Task: estimate the LDA result for Mn1 Zn1 Zr2 (P4/mmm).
Answer: reflectance R at λ = 589 nm 56.46 %, real refractive index (589 nm) 3.875, extinction coefficient at 589 nm 3.440, real refractive index (193 nm) 1.066 and extinction coefficient at 193 nm 2.298

Task: estimate the r2SCAN result for Cu5 Mn1 (Amm2) (remark: not the ground state).
Answer: volume per atom 12.1 Å3/atom